First-principles data

Within r²SCAN+rVV10 with HSE06 band edges, R-3m NaInSe2(10-14) on I4/m Ga2Te5(101) is found to have a VBO (NaInSe2 relative to Ga2Te5) of -1.11 eV and a CBO (NaInSe2 relative to Ga2Te5) of -0.82 eV.

Within r²SCAN+rVV10 with HSE06 band edges, monolayer WSTe stacked on monolayer GaSe is found to have a CBO (WSTe relative to GaSe) of 0.334 eV.

Within r²SCAN+rVV10, HfSiS(001) (P4/nmm) deposited on YH2(110) (Fm-3m) is found to have a work of separation of 1.43 J/m2, a minimum interfacial distance of 2.68 Å and a contact potential across the interface of 3.01 eV.

crystalline Mo3Ta on amorphous HfSiO4 was studied in r2SCAN meta-GGA (remark: a learned potential made the glass), where its Φm of the separated electrode equals 4.493 eV and its unrelaxed work of separation equals 2.005 J/m2.

Within r2SCAN meta-GGA, CaSn3 on diamond(001) is found to have an areal energy density of the interface of 3.84 J/m2.

Within r2SCAN meta-GGA, a-HfO2 with a Ni3In metal gate (remark: a learned potential made the glass; this method failed a lab check: effective work function on HfO₂) is found to have an EWF of 4.161 eV.

the Si(111)–ZrGe interface was studied in r2SCAN meta-GGA, where its areal energy density of the interface equals 0.87 J/m2.

Within r²SCAN+rVV10, monolayer PtS2 stacked on monolayer WSeTe is found to have a binding energy Eb of 16.20 meV/Å², an interlayer distance d of 3.644 Å and a potential step due to the interface dipole of 0.181 eV.

Within r²SCAN+rVV10, R-3m RbYS2(0001) on R-3c Al2O3(0001) is found to have a work of separation of 0.48 J/m2, a minimum interfacial distance of 2.50 Å and an interface dipole potential step ΔV of -2.72 eV.

Within r²SCAN+rVV10, RuAl(110) on Ta2O5(111) (B-type pentoxide structure) is found to have an equilibrium interfacial distance d0 of 1.55 Å.

the GaN(0001)–YCu2 interface was studied in r²SCAN with HSE06 band edges (remark: this method failed its lab check), where its Schottky barrier height for electrons equals 1.09 eV and its Schottky barrier height for holes equals 2.06 eV.

F-43m SiC(100) on P4/nmm NaMgAs(001) was studied in r²SCAN+rVV10, where its work of separation equals 1.35 J/m2, its minimum interfacial distance equals 2.40 Å and its interface dipole potential step ΔV equals 4.28 eV.